4H-SiC [P63mc], As on Si's site next to Cl on C's site, 4H polytype, charge +1, spin 1/2, on the hexagonal site of C and the hexagonal site of Si, about Cs symmetry, nucleus: C with 4 Si at 1.86 to 1.89 Å, 4.39 Å from the atom with the most spin, mean of 2 alike
functional: DD-PBE0 on HSE06 geometries
carbon-13 contact hyperfine coupling: 24.2 MHz
¹³C anisotropic hyperfine parameter b (A∥ = a + 2b): 1.02 MHz
atomic spin population (Voronoi partitioning): 0.013 electrons

C [Fd-3m], Si_C-Be_C complex, charge -1, spin 1/2, about C3v symmetry, nucleus: C with 4 C at 1.53 to 1.56 Å, 3.77 Å from the atom with the most spin, mean of 3 alike
functional: HSE06
carbon-13 contact hyperfine coupling: 20.1 MHz
¹³C anisotropic hyperfine parameter b (A∥ = a + 2b): 2.95 MHz
atomic spin population (Voronoi partitioning): 0.025 electrons
s-projected spin magnetization within the atom's PAW sphere: 0.003 electrons
atomic p spin population ρp (PAW sphere): 0.010 electrons